Computed values

r2SCAN+rVV10 predicts that LiScBiNbO₆ [Pm] (remark: doubtful: it includes the strain energy of another functional's geometry) has an E_mix (ref. LiBi₂NbO₆ and LiSc₂NbO₆, both Pm) of -57.61 meV/atom.